First-principles data

We ran PBEsol on Si-for-Sc substitution at the CSL interface of Al$_{3}$Sc(111) and WC-type TaN(0001) (N-terminated) (one solute atom per 0.87 nm², matched at 1:4 surface cells, rotated by 0°, TaN strained by -1.6% and -1.6%) (remark: the same calculation in r2SCAN missed its lab check; an idealized interface, with no sites tried inside the TaN; the conductor would break within itself first; the fracture surfaces are metastable) and found that its Δ(2γ_int) per solute atom in the Rice-Wang model, solute on the Al$_{3}$Sc fracture surface (negative = embrittling) is -0.22 eV. When interstitial C at the coincidence interface of RhAl(110) with O-terminated α-quartz SiO2(0001) (one solute atom per 1.25 nm², matched at 10:6 surface cells, rotated by 0°, SiO2 strained by 0.9% and -1.1%) is calculated with RPBE (remark: the same calculation in r2SCAN missed its lab check; an idealized interface, with no sites tried inside the SiO2; the partner has distorted; the conductor would break within itself first; the fracture surfaces are metastable; the bare oxygen-rich face may have a lower form), the Δ(2γ_int) per solute atom in the Rice-Wang model, solute on the RhAl fracture surface (negative = embrittling) is 0.15 eV. We ran PBEsol on Mo solute at the (10-11)[1-210] symmetrical tilt grain boundary in hcp Ru (one solute atom per 0.66 nm²) (remark: only its sign in r2SCAN was checked against measurements) and found that its Rice-Wang change in work of separation per solute atom, solute left in its as-cleaved position (negative if embrittling) is 0.35 eV. We ran RPBE on C at the coincidence interface of Cu(111) with N-terminated WC-type TaN(0001) (one solute atom per 0.66 nm², matched at 4:3 surface cells, rotated by 30°, TaN strained by -0.6% and -0.6%) (remark: the same calculation in r2SCAN missed its lab check; an idealized interface, with no sites tried inside the TaN; the fracture surfaces are metastable) and found that its Δ(2γ_int) per solute atom in the Rice-Wang model, solute on the TaN fracture surface (negative = embrittling) is -0.65 eV. When Ge solute atom in the [001]-tilt Σ5 (210) symmetric grain boundary of bcc Mo (one solute atom per 0.89 nm²) is calculated with r2SCAN (remark: only its sign was checked against measurements), the Rice-Wang change in work of separation per solute atom, solute left in its as-cleaved position (negative if embrittling) is -1.23 eV and the change in work of separation per unit area (solute left in its as-cleaved position) is -0.22 J m⁻². We ran RPBE on P substituting for Si at the Σ9 (221)[1-10] symmetric tilt grain boundary in fluorite CoSi2 (one solute atom per 1.27 nm²) (remark: not checked against measurements) and found that its change in ideal work of separation per segregant atom, Rice-Wang thermodynamic model, segregant at its most favourable site on either fracture surface (negative if embrittling) is -0.48 eV. We ran PBEsol on B-doped Σ9 (221)[1-10] symmetric tilt grain boundary of fcc Rh (one solute atom per 0.87 nm²) (remark: only its sign in r2SCAN was checked against measurements) and found that its change in ideal work of separation per segregant atom, Rice-Wang thermodynamic model, segregant at its most favourable site on either fracture surface (negative if embrittling) is 0.58 eV. When Si-site S at the coincidence heterointerface of CoSi$_{2}$(111) (Si termination) with Ti(0001) (one solute atom per 0.86 nm², matched at 7:12 surface cells, rotated by 10.9°, Ti strained by -2.2% and -2.2%) is calculated with RPBE (remark: the same calculation in r2SCAN missed its lab check; an idealized interface, with no sites tried inside the Ti; the partner has distorted; the fracture surfaces are metastable; the interface was relaxed in a higher electronic state; the conductor would break within itself first), the effect of solute on work of separation, per solute atom, Rice-Wang (positive = cohesion-enhancing, negative = embrittling), Ti-side fracture surface carrying the solute is -1.52 eV. When interstitial oxygen at the commensurate interface between Ru(0001) and silicon-terminated CoSi$_{2}$(111) (one solute atom per 0.86 nm², matched at 7:13 surface cells, rotated by 5.2°, Ru strained by 2% and 2%) is calculated with r2SCAN (remark: this method missed its lab check; an idealized interface, with no sites tried inside the Ru; the conductor would break within itself first), the Δ(2γ_int) per solute atom in the Rice-Wang model, solute on the CoSi$_{2}$ fracture surface (negative = embrittling) is -0.85 eV and the change in interfacial work of separation ΔW$_{sep}$ per area, solute on the CoSi$_{2}$ side after fracture is -0.16 J m⁻². We ran r2SCAN on P in the Σ5 (001) twist grain boundary of FCC Ir (one solute atom per 0.74 nm²) (remark: only its sign was checked against measurements) and found that its change in ideal work of separation per segregant atom, Rice-Wang thermodynamic model, segregant at its most favourable site on either fracture surface (negative if embrittling) is -2.79 eV and its change in work of separation per unit area (solute at its most stable site on either fracture surface) is -0.60 J m⁻². When interfacial Co at coincident Ru(0001)/TaN(0001) (WC type, Ta-terminated) (one solute atom per 1.01 nm², matched at 16:13 surface cells, rotated by 13.9°, TaN strained by 2.2% and 2.2%) is calculated with PBEsol (remark: the same calculation in r2SCAN missed its lab check; an idealized interface, with no sites tried inside the TaN; the conductor would break within itself first), the effect of solute on work of separation, per solute atom, Rice-Wang (positive = cohesion-enhancing, negative = embrittling), Ru-side fracture surface carrying the solute is 0.40 eV. We ran PBEsol on As substituting for Si at the coincidence interface of tetragonal MoSi2(110) with Si-terminated 3C-SiC(111) (one solute atom per 0.71 nm², matched at 4:9 surface cells, rotated by 0.1°, SiC strained by -2% and -2.3%) (remark: the same calculation in r2SCAN missed its lab check; an idealized interface, with no sites tried inside the SiC) and found that its Δ(2γ_int) per solute atom in the Rice-Wang model, solute on the MoSi$_{2}$ fracture surface (negative = embrittling) is -0.09 eV.